Simulation summary

I* on Ni-terminated delta-Ni2Si(100), axes b < a < c, pre-covered by 5.7 CO*/nm², periodic surface cell of 1.05 square nanometres; rev-vdW-DF2 (remark: the layer rearranges into a higher form than its reference, and a lower one may exist); minimum adsorbate–surface I–Ni distance: 2.54 angstrom